Mg3LaAl8 (P3, no. 143), neutral V_Al center (site 1 of 4), periodic cell with 36 atoms / HISS / density of states within about 0.4 eV of the Fermi level 0.365 states/eV per atom
La3Fe2Sb3O14 (R-3m) / BEEF-vdW / density of states within about 0.4 eV of the Fermi level 0.204 states/eV per atom / spin polarisation near the Fermi level -97.39 % / largest spin moment on one atom 3.686 μB
Ti3CrPt12 (P4/mmm, no. 123) / MS1 / density of states within about 0.4 eV of the Fermi level 0.551 states/eV per atom / spin polarisation near the Fermi level 29.52 % / largest spin moment on one atom 3.363 μB
LaAg2Al2 (Cmme, no. 67), Au_Ag center (4-fold site), on 1 of 12 sublattice sites / HISS / density of states within about 0.4 eV of the Fermi level 0.450 states/eV per atom
Ti2TaW2N5 (P3m1, no. 156), neutral V_Ta center, periodic cell with 40 atoms / HSE06 / density of states within about 0.4 eV of the Fermi level 0.292 states/eV per atom
2H-NbSe2 (P6_3/mmc, no. 194), S_Se center, on 1 of 16 sublattice sites / revTPSS (remark: doubtful: the cells may differ in a second way, such as a distortion that only some of them made, so their differences needn't come from the stated change) / density of states within about 0.4 eV of the Fermi level 0.677 states/eV per atom
Ba2Ga3Al (Fmmm), neutral Ba interstitial, 24-atom cell / PBEsol / density of states within about 0.4 eV of the Fermi level 0.584 states/eV per atom
Mo3S3Br (R-3, no. 148), neutral V_Mo center, periodic cell with 28 atoms / HSE06 / density of states within about 0.4 eV of the Fermi level 0.248 states/eV per atom
Rh2Pt (I4/mmm, no. 139) / PBEsol / density of states within about 0.4 eV of the Fermi level 1.506 states/eV per atom
CsCl-type PdAl, Cd_Pd center, on 1 of 16 sublattice sites / PBEsol / density of states within about 0.4 eV of the Fermi level 0.318 states/eV per atom
antiperovskite La3AlN (Pm-3m), Ga substituting for Al, 1 in 8 / r2SCAN+SOC / density of states within about 0.4 eV of the Fermi level 0.516 states/eV per atom
NbMo4PtAl2 (Pm, no. 6) / PBEsol / density of states within about 0.4 eV of the Fermi level 0.649 states/eV per atom
TiTa5C3 (R3, no. 146), neutral O_i center, periodic cell with 36 atoms / AM05 / density of states within about 0.4 eV of the Fermi level 0.408 states/eV per atom
YPd2Al3 (P6/mmm), neutral Pd vacancy, 54-atom cell / v2-sregTM / density of states within about 0.4 eV of the Fermi level 0.431 states/eV per atom
NbW3S7Se (Cm, no. 8) / r2SCAN-L / density of states within about 0.4 eV of the Fermi level 0.287 states/eV per atom
Fe4Pt3Ni7 (P4/mmm, no. 123), Li_Ni center (site 4 of 4), 14.3% Li doping / AM05 / density of states within about 0.4 eV of the Fermi level 1.169 states/eV per atom / spin polarisation near the Fermi level -44.09 % / net spin moment of the cell 15.12 μB / largest spin moment on one atom 2.682 μB
rock-salt GaTe, Br_Te center, on 1 of 27 sublattice sites / PBEsol+D3(BJ) (remark: doubtful) / density of states within about 0.4 eV of the Fermi level 0.472 states/eV per atom
Hf3Zr3AlBi2 (P-62m), neutral Al-on-Bi antisite, 27-atom cell / LAK / density of states within about 0.4 eV of the Fermi level 0.505 states/eV per atom
La4Sb3Bi (I4/mmm, no. 139), Si_Sb center (site 2 of 2), on 1 of 12 sublattice sites / PBEsol / density of states within about 0.4 eV of the Fermi level 0.379 states/eV per atom
PdNiGe (P4/nmm, no. 129), Cd_Ni center, on 1 of 8 sublattice sites / HSE06 / density of states within about 0.4 eV of the Fermi level 0.295 states/eV per atom
Heusler Co2MnGa, Ge_Ga center, on 1 of 8 sublattice sites / r2SCAN / density of states within about 0.4 eV of the Fermi level 0.711 states/eV per atom / spin polarisation near the Fermi level 14.46 % / net spin moment of the cell 35.52 μB / largest spin moment on one atom 3.089 μB
Ti4IrAu (P4/mmm, no. 123), Cu_Ir center, on 1 of 4 sublattice sites / HSE06 / density of states within about 0.4 eV of the Fermi level 0.369 states/eV per atom
BaZnIn4 (P21/m), Sr substituting for Ba, 1 in 4 / PBEsol / density of states within about 0.4 eV of the Fermi level 0.397 states/eV per atom
ScFeAl (Amm2, no. 38) / r2SCAN / density of states within about 0.4 eV of the Fermi level 0.644 states/eV per atom / spin polarisation near the Fermi level -30.68 % / largest spin moment on one atom 2.540 μB